DFT results

When tricarbonyl(2,3-dimethylbutadiene)ruthenium adsorbed on hydroxylated monoclinic HfO₂(1̄11) slab with a terminal OH density of 2.3 nm⁻² and a bridging OH density of 2.3 nm⁻² (1.31 nm² supercell) is calculated with rev-vdW-DF2//r2SCAN+rVV10 (remark: not checked against measurements), the non-dissociative adsorption energy (negative if bound) is -0.81 eV.
We ran transition-state theory on optB88-vdW//r2SCAN+rVV10 on SiH3(NSi2H6) adsorbed on a full inhibitor layer of aniline (bound by aniline → C6H6N* + ½ H2; 4.5 per nm²) on bare TiN(100) (1.78 nm² cell, gas at 10 Pa) (remark: not checked against measurements; its electronic state is in doubt; with estimated vibrations) and found that its base-10 logarithm of the equilibrium fractional coverage of the intact adsorbate at 250 °C, without reactions is -8.3.
We ran RPBE//r2SCAN+rVV10 on bis(acetylacetonato)dioxomolybdenum adsorbed on bare ruthenium(0001) (1.57 nm² supercell) (remark: not checked against measurements; a bond of the adsorbed molecule is much longer than in the gas) and found that its non-dissociative adsorption energy (negative if bound) is 0.18 eV.
When tris(methylcyclopentadienyl)yttrium adsorbed on a full inhibitor layer of (dimethylamino)trimethylsilane (bound by SiMe3(NMe2) + H* → SiC3H9* + C2H7N; 2.8 per nm²) on a-SiO₂ with an OH site density of 4.1 sites/nm² (cell footprint 1.45 nm², gas pressure set to 10 Pa) is calculated with transition-state theory on r2SCAN+rVV10 (remark: not checked against measurements; one patch of a glass that a learned potential made; the slab has a lower form; with estimated vibrations), the base-10 logarithm of the equilibrium fractional coverage of the intact adsorbate at 250 °C, without reactions is -7.8.
We ran r2SCAN+rVV10 on the reaction MoO2Cl2 → MoOCl2* + O* at a full inhibitor layer of butanethiol (bound by BuSH → C4H9S* + ½ H2; 6.1 per nm²), less one molecule per cell, on bare tungsten(110) (1.48 nm² supercell) (remark: the reference layer relaxed to a lower form) and found that its q_Bader of the reacting Mo atom at the transition state is 1.18 e and its q_Bader of the reacting O atom at the transition state is -1.18 e.